Simulation summary

r²SCAN run on K2O7Pu2 in C2/c finished: theoretical minimum direct energy gap = 0.69 eV, theoretical Eg (with SOC) = 0.46 eV